{"compound": "Co4Ti3ZrGe4", "space_group": "Pm, #6", "method": "PBEsol", "formation enthalpy [eV per atom]": -0.70}
{"compound": "Co4V4SiGe3", "space_group": "P-43m, #215", "method": "WC", "remark": "doubtful: it includes the strain energy of another functional's geometry", "formation enthalpy [eV per atom]": -0.49}
{"compound": "AlIn2Sc3N6", "space_group": "Amm2, #38", "method": "PBEsol", "formation enthalpy [eV per atom]": -1.09}
{"compound": "Sn3Si6C", "space_group": "Imm2, #44", "method": "optB86b-vdW", "remark": "doubtful: it includes the strain energy of another functional's geometry", "formation enthalpy [eV per atom]": 0.36}
{"compound": "PbCd3S4", "space_group": "Pm-3m, #221", "method": "r2SCAN+rVV10", "formation enthalpy [eV per atom]": -0.70}
{"compound": "Ga2InTe3", "space_group": "C2/m, #12", "method": "LDA", "remark": "doubtful: it includes the strain energy of another functional's geometry", "formation enthalpy [eV per atom]": -0.28}
{"compound": "Al3Ni2Ru2Ti", "space_group": "Amm2, #38", "method": "optB86b-vdW", "remark": "doubtful: it includes the strain energy of another functional's geometry", "formation enthalpy [eV per atom]": -0.68}
{"compound": "Li6AsSb", "space_group": "P-6m2, #187", "method": "SevenNet-0 (machine-learned potential)", "formation enthalpy [eV per atom]": -0.64}